At the PW6B95-D3(BJ)//ωB97X-D3(BJ) level, the gas-phase silylation Ni(CH2CHCH2)Cp + Si2Cl6 → Ni(SiCl3)Cp + SiCl3CH2CHCH2 (remark: not checked against measurements; a far lower saddle may exist) shows a H(TS) − ΣH(isolated starting reactants) at 298 K for step 2 of 2 on the singlet path of 23.3 kJ mol⁻¹.

At the rev-vdW-DF2 level, an ordered monolayer of the thiol C6H5F9S (R-SH → RS* + ½ H2, R = 1H,1H,2H,2H-perfluorohexyl) on Ir(111) (clean surface) (Γ = 3.14 molecules nm⁻², 2/cell) shows a n(gauche) for the tail bonds of 0 per cell, an avg. no. of bonds to substrate of 3 per molecule and a mean bond length between adsorbate S and surface Ir of 2.55 Å.

At the r²SCAN level, an O atom (bonded to 2 Ga and 1 Zn; 2.68 Å from the defect) at an O vacancy holding one H (charge -1; as H on metal; the missing O was bonded to 2 Ga and 1 Zn; nearest metals Ga at 1.6 Å, Zn at 1.8 Å, Ga at 3.1 Å, Zn at 3.4 Å and Ga at 3.5 Å) in amorphous gallium zinc oxide with an atomic Ga:Zn ratio of 2:1 (remark: not checked against measurements; a learned potential made the glass; metals trap two of the electrons; without the cell's charged background, about 0.2 eV higher per unit of positive charge; with the core hole its sign may differ) shows an O 1s binding energy shift without final-state effects, relative to the O average in the defect-free film of -0.38 eV and a defect-induced initial-state shift in the O 1s binding energy of the same atom of -0.24 eV.

According to r²SCAN, ZnO (P63mc) with Sc on 1.39% of the Zn sites (5.9×10²⁰ cm⁻³) (periodic array of neutral dopants, at the undoped r2SCAN lattice) (remark: the same calculation in HSE06 missed its lab check) has a SOC-induced change in the optical effective mass (undoped host, rigid-band approximation, same electron concentration) of 0.0 %.

At the r²SCAN level, an O atom (bonded to 1 In and 2 Ga; 2.64 Å from the defect) at interstitial H (charge -1; as H on metal; nearest metals In at 1.8 Å, Ga at 2.1 Å, In at 2.7 Å, In at 2.9 Å and In at 3.3 Å) in amorphous indium gallium oxide with an atomic In:Ga ratio of 3:1 (remark: such values missed their lab check; a learned potential made the glass; usually not the lowest form at this charge) shows an oxygen-17 quadrupolar coupling C_Q of 5.97 MHz and an EFG asymmetry parameter η of 0.40.

According to HISS, arsenic on the oxygen site in monoclinic zirconium oxide [P21/c] (O site in a shell of 4 Zr, mean radius 2.21 Å, charge states +4 and +3 with net moments of 1 μB and 0 μB respectively) (remark: it has rearranged away from the named sites; one charge is never the lowest (negative U); the host also self-traps holes; such values missed their lab check) has a free-to-bound emission linewidth at 0 K (hole capture in charge state +3) of 0.51 eV.

At the r²SCAN on HSE06 geometries level, the carbon-silicon pair (C_Al–Si_Al) in α-aluminium oxide (charge -1, spin 1/2, about C1 symmetry, nucleus: C with 2 O at 1.41 to 1.43 Å and 1 Si at 1.79 Å, part of the defect and with the most spin) (remark: in a test radical the isotropic part was over 25% off the all-electron value) shows an A_iso(¹³C) of 504 MHz and a ¹³C anisotropic hyperfine parameter b (A∥ = a + 2b) of 79.4 MHz.

At the binary-encounter-Bethe (BEB) theory on G0W0 levels//ωB97X-D3(BJ) level, gaseous GeH2(NMe2)2 (name: bis(dimethylamino)germane) (remark: not checked against measurements) shows a total electron-impact ionization cross section at 10 eV of 0.513 Å², a total electron-impact ionization cross section at 12 eV of 1.21 Å², a total electron-impact ionization cross section at 15 eV of 3.30 Å², a total electron-impact ionization cross section at 20 eV of 8.16 Å², a total electron-impact ionization cross section at 30 eV of 15.2 Å² and a total electron-impact ionization cross section at 50 eV of 20.6 Å².

According to PBEsol on r²SCAN+rVV10 geometries, a shorted capacitor of polar (Pca21) Hf0.5Zr0.5O2 (001) between O-ended IrO2(100) electrodes (8 cation planes thick, ordered alloy, rutile IrO2 strained to fit the film, abrupt single-domain model, polarization counted from cubic fluorite, with 1/2 N added for each outermost cation at its top interface, polarized away from the top interface) (remark: not checked against measurements; an electrode reconstructed; the reference film became distorted at an interface; includes any change in the interface's reconstruction) has a nitrogen addition energy measured from the stoichiometric interface, with an uncorrected N2 reference at 0 K of 1.89 eV per N added.

At the PBEsol on r²SCAN geometries level, Cd dissolved in trinickel silicide [Pm-3m] (chemical potentials bounded by the elemental phases or spontaneous vacancy formation, competing compounds not considered) (remark: not checked against measurements) shows an equilibrium activation energy for diffusion by the interstitial mechanism, relative to its most stable site (Ni-rich limit) of 6.36 eV and an equilibrium activation energy for diffusion by the interstitial mechanism, relative to its most stable site (Si-rich limit) of 5.85 eV.

At the r²SCAN ΔSCF on r²SCAN+rVV10 geometries level, a C atom (in C13H17HfO; bonded to 3 C and Hf; one of 2 alike) of reacted Hf(MeCp)2Me(OMe) (split into C13H17HfO (on O) and CH3 (on Ru)) on 0.25 ML O(hcp)/Ru(0001)-(2×2) (adsorbed at an areal density of 0.57/nm²) (remark: its lab check passed, but had no case like this; other products may be lower) shows an EB(C 1s) (EF = 0, calibrated to one experimental line) of 284.74 eV.

According to r²SCAN, an O atom (bonded to 1 In and 2 Ga; 2.56 Å from the defect) at interstitial H (charge -1; as a hydroxyl; nearest metals Ga at 2.4 Å, Zn at 2.5 Å, In at 2.6 Å, In at 2.8 Å and In at 2.9 Å) in amorphous In-Ga-Zn oxide (In:Ga:Zn = 3:1:1) (remark: such values missed their lab check; a learned potential made the glass; it may ionize in a larger cell; metals trap two of the electrons, and in HSE06 such forms are almost never as stable as charge +1; includes a lasting rearrangement of the glass) has an oxygen-17 quadrupolar coupling C_Q of 6.08 MHz and an EFG asymmetry parameter η of 0.38.